First-principles data

[r²SCAN+U+rVV10] CuMnBr6 (P-1): nearest-neighbour Cu–Br distance = 2.36 angstrom, nearest-neighbour Mn–Br distance = 2.44 angstrom
[r²SCAN+U] NiNa4SeO6 (#5): nearest-neighbour Se–O distance = 1.83 angstrom, nearest-neighbour Ni–O distance = 2.11 angstrom, nearest-neighbour Na–O distance = 2.24 angstrom
[r²SCAN] GaAu3 (#140): nearest-neighbour Au–Ga distance = 2.65 angstrom
[r²SCAN] FeLa4Sb2S10 (#57): nearest-neighbour Fe–S distance = 2.29 angstrom, nearest-neighbour Sb–S distance = 2.46 angstrom, nearest-neighbour La–S distance = 2.92 angstrom
[r²SCAN] Y2CuO4 (Cmce): nearest-neighbour Cu–O distance = 1.95 angstrom, nearest-neighbour Y–O distance = 2.21 angstrom
[r²SCAN] Mn3Cr2C2 (#15): nearest-neighbour Cr–C distance = 2.02 angstrom, nearest-neighbour Mn–C distance = 2.05 angstrom
[r²SCAN+U+rVV10] MnNiCl4 (#10): nearest-neighbour Ni–Cl distance = 2.42 angstrom, nearest-neighbour Mn–Cl distance = 2.52 angstrom
[r²SCAN] CuPt2Ca4 (#166): nearest-neighbour Ca–Pt distance = 2.98 angstrom, nearest-neighbour Ca–Cu distance = 3.03 angstrom